Benchmark for Cs2RbGaF6 (Fm-3m)

Lattice constant a. Calculations give 9.154 Å with r2SCAN meta-GGA, 9.35 Å with DFT (PBE) and 9.237 Å with HSE06 hybrid DFT. Measurements give 9.129 Å (cubic Fm-3m).